Crystal & System & Theory & Remark & ΔE$_{rxn}$ per molecule (vs uncoated surface + gas, negative if favourable) [eV] \\
\hline
bare (100)-oriented copper surface & ordered monolayer of the thiol C6H6S (R-SH → RS* + ½ H2, R = phenyl), packing density 4.51 molecules/nm², 2 per supercell & BEEF-vdW on rev-vdW-DF2 geometries & not checked against measurements; without the metal adatoms that real thiolates bind & -1.28 \\